Calculated properties

crystal, symmetry, case, theory, remark, nuclear quadrupole coupling constant of ⁴⁵Sc [MHz]
ferroelectric orthorhombic hafnium(IV) oxide, -, "F_O–Sc_Hf, charge -1, spin 1/2, on the O site with 3 Hf at a mean 2.10 Å, about C1 symmetry, nucleus: Sc with 6 O at 2.11 to 2.36 Å and 1 F at 2.14 Å, part of the defect, 3.89 Å from the atom with the most spin", DD-PBE0 on HSE06 geometries, not checked against measurements; this charge is never the stable one; the electron may be partly the host's own, 13.6
hafnium zirconate (HfZrO4), "Pc, monoclinic", "La_Zr–Sc_Hf, polar orthorhombic phase, Hf and Zr in alternate (001) planes, charge -1, spin 1/2, about C1 symmetry, nucleus: Sc with 7 O at 2.03 to 2.40 Å, part of the defect, 2.09 Å from the atom with the most spin", PBEsol on HSE06 geometries, "not checked against measurements; this charge is never the stable one; the sign means little, as η is near 1", -6.13